{"formula": "ScAlO3 perovskite", "sg": "Pnma, No. 62", "case": "hole transport", "xc": "HSE06 with spin–orbit coupling", "absolute Seebeck coefficient S(T = 600 K) at doping level N = 1e+18 cm⁻³ [μV K⁻¹]": 680, "absolute Seebeck coefficient S(T = 600 K) at doping level N = 1e+19 cm⁻³ [μV K⁻¹]": 482, "absolute Seebeck coefficient S(T = 600 K) at doping level N = 1e+20 cm⁻³ [μV K⁻¹]": 289, "absolute Seebeck coefficient S(T = 600 K) at doping level N = 1e+21 cm⁻³ [μV K⁻¹]": 132}
{"formula": "AgCuIn2S4", "sg": "I-4, No. 82", "case": "negative charge carriers (e⁻)", "xc": "r²SCAN with spin–orbit coupling", "remark": "The undoped crystal's own electrons and holes change the coefficient by 10 μV/K or more up to 10¹⁸ per cm³ at 600 K and up to 10¹⁹ at 900 K, and the second set's often at heavier doping and lower temperature too. Those values hang on the gap, and on giving electrons and holes the same relaxation time. r2SCAN usually makes a gap too narrow. HSE06 gives these bands a gap of 1.26 eV", "absolute Seebeck coefficient S(T = 600 K) at doping level N = 1e+18 cm⁻³ [μV K⁻¹]": -286, "absolute Seebeck coefficient S(T = 600 K) at doping level N = 1e+19 cm⁻³ [μV K⁻¹]": -137, "absolute Seebeck coefficient S(T = 600 K) at doping level N = 1e+20 cm⁻³ [μV K⁻¹]": -50}
{"formula": "double perovskite La2MgSnO6", "case": "hole transport", "xc": "HSE06 with spin–orbit coupling", "absolute Seebeck coefficient S(T = 600 K) at doping level N = 1e+18 cm⁻³ [μV K⁻¹]": 729, "absolute Seebeck coefficient S(T = 600 K) at doping level N = 1e+19 cm⁻³ [μV K⁻¹]": 531, "absolute Seebeck coefficient S(T = 600 K) at doping level N = 1e+20 cm⁻³ [μV K⁻¹]": 340, "absolute Seebeck coefficient S(T = 600 K) at doping level N = 1e+21 cm⁻³ [μV K⁻¹]": 182}
{"formula": "Ba2VN3", "sg": "Cmce", "case": "holes", "xc": "r²SCAN with spin–orbit coupling", "absolute Seebeck coefficient S(T = 600 K) at doping level N = 1e+18 cm⁻³ [μV K⁻¹]": 690, "absolute Seebeck coefficient S(T = 600 K) at doping level N = 1e+19 cm⁻³ [μV K⁻¹]": 492, "absolute Seebeck coefficient S(T = 600 K) at doping level N = 1e+20 cm⁻³ [μV K⁻¹]": 300, "absolute Seebeck coefficient S(T = 600 K) at doping level N = 1e+21 cm⁻³ [μV K⁻¹]": 146}
{"formula": "C4H14F5N2Sc", "sg": "Ibam", "case": "holes", "xc": "r²SCAN with spin–orbit coupling", "remark": "The holes are so heavy that they may hop rather than move in bands, which the calculation assumes", "absolute Seebeck coefficient S(T = 600 K) at doping level N = 1e+18 cm⁻³ [μV K⁻¹]": 807, "absolute Seebeck coefficient S(T = 600 K) at doping level N = 1e+19 cm⁻³ [μV K⁻¹]": 609, "absolute Seebeck coefficient S(T = 600 K) at doping level N = 1e+20 cm⁻³ [μV K⁻¹]": 410, "absolute Seebeck coefficient S(T = 600 K) at doping level N = 1e+21 cm⁻³ [μV K⁻¹]": 211}
{"formula": "Ag2Mo3Te3O16", "sg": "C2, No. 5", "case": "negative charge carriers (e⁻)", "xc": "r²SCAN with spin–orbit coupling", "absolute Seebeck coefficient S(T = 600 K) at doping level N = 1e+18 cm⁻³ [μV K⁻¹]": -690, "absolute Seebeck coefficient S(T = 600 K) at doping level N = 1e+19 cm⁻³ [μV K⁻¹]": -492, "absolute Seebeck coefficient S(T = 600 K) at doping level N = 1e+20 cm⁻³ [μV K⁻¹]": -295, "absolute Seebeck coefficient S(T = 600 K) at doping level N = 1e+21 cm⁻³ [μV K⁻¹]": -110}
{"formula": "In2MoO6", "sg": "P42/mnm", "case": "electrons", "xc": "HSE06 with spin–orbit coupling", "absolute Seebeck coefficient S(T = 600 K) at doping level N = 1e+18 cm⁻³ [μV K⁻¹]": -549, "absolute Seebeck coefficient S(T = 600 K) at doping level N = 1e+19 cm⁻³ [μV K⁻¹]": -352, "absolute Seebeck coefficient S(T = 600 K) at doping level N = 1e+20 cm⁻³ [μV K⁻¹]": -170, "absolute Seebeck coefficient S(T = 600 K) at doping level N = 1e+21 cm⁻³ [μV K⁻¹]": -58}
{"formula": "Au2SnS3", "sg": "Cmc2_1, No. 36", "case": "negative charge carriers (e⁻)", "xc": "HSE06 with spin–orbit coupling", "absolute Seebeck coefficient S(T = 600 K) at doping level N = 1e+18 cm⁻³ [μV K⁻¹]": -622, "absolute Seebeck coefficient S(T = 600 K) at doping level N = 1e+19 cm⁻³ [μV K⁻¹]": -424, "absolute Seebeck coefficient S(T = 600 K) at doping level N = 1e+20 cm⁻³ [μV K⁻¹]": -235, "absolute Seebeck coefficient S(T = 600 K) at doping level N = 1e+21 cm⁻³ [μV K⁻¹]": -78}